DFT results

## SnHg4Se2Te3 [R3m]
HISS results
DOS near EF (about ±0.2 eV): 0.197 states/eV per atom

## In₄NAs₃ [P3m1], at 3 GPa
HISS results
DOS near EF (about ±0.2 eV): 0.030 states/eV per atom